When the As(Si)–C(Si) complex in α-quartz SiO2 (P3_221) is calculated with DFT-r2SCAN (remark: the host may rearrange around As_Si–C_Si(-1)), the metastable transition level above valence band (0/-1) is 2.73 eV.